DFT results

Crystal  Space group  Case  Theory  Remark  Result  experiment
MnGe₂Se₄  Pnma, No. 62  temperature: 300  r²SCAN  -  four-phonon (4ph) share of scattering among the phonons responsible for heat transport at 300 K from the Peierls–Boltzmann equation in r2SCAN 14.3 %; phonon MFP at 50% of cumulative κL at 300 K from the Boltzmann transport equation with r2SCAN 11.6 nm  -
Ni₃RuSi₂  Pmc2₁, No. 26  -  r²SCAN  -  electron–phonon coupling constant times mean square phonon energy (r2SCAN, including any spin–orbit correction) 154 meV²; r2SCAN logarithmically averaged phonon energy ħω_log, with the spin-orbit coupling correction if any 19.7 meV  -
Mg₂Al₂Se₅  P3̄m1, No. 164  bands: hse06, direction: fastest, kelvin: 300, field: 100, length: 50, height: 0.59  ensemble Monte Carlo (on r2SCAN's valleys corrected by HSE06, with an input set by hand)  with an input chosen by hand  peak electron drift velocity 1.81 10⁷ cm/s; field required for 90% of maximum electron velocity 66 kV/cm; field strength at which the electron drift velocity vd peaks 93 kV/cm; electron drift velocity reduction from E_peak to 2E_peak 21 %; electron drift velocity under an applied field of 100 kV/cm 1.80 10⁷ cm/s; mean electron energy ⟨E⟩ (F = 100 kV/cm) 0.267 eV  -
Ir₃Ge₂  Cmcm, No. 63  -  r²SCAN  -  ΔEf -0.19 eV/atom  -
As₂SO₆  P2₁2₁2, No. 18  -  Boltzmann equation in r2SCAN+rVV10  -  mean relative phonon linewidth at 300 K (dispersion-corrected r2SCAN) 14.6 %  -
CdZn3S4  P-43m  -  a calculation of effective masses (r2SCAN on HSE06's structure, without spin-orbit coupling)  -  electron DOS mass 0.19 m₀; density of states effective mass of holes mdh 2.53 m₀; mean hole effective mass mh* 0.88 m₀; smallest vertical gap to the next band up among states near the conduction band edge 1.51 eV; lightest principal electron mass 0.19 m₀; effective electron mass mn* in the direction of largest mass 0.19 m₀  -
CuCrO₄ (copper(II) chromate)  Cmcm, No. 63  -  r2SCAN+U  -  Λ50 (r2SCAN+U phonon BTE, 300 K) 18.0 nm; four-phonon scattering fraction for heat-carrying modes at 300 K from the Boltzmann transport equation with r2SCAN+U 18.0 %  -
α-dibismuth trimolybdenum dodecaoxide  -  -  HSE06  -  calculated smallest direct gap 4.01 eV; bandgap calculated with spin–orbit coupling (SOC) 3.74 eV; calculated density 6.03 g cm⁻³; decomposition energy ΔEd (compound minus competing phases) 6 meV per atom  band gap = 2.88 eV, density = 5.95 g/cm³ (monoclinic, 298 K)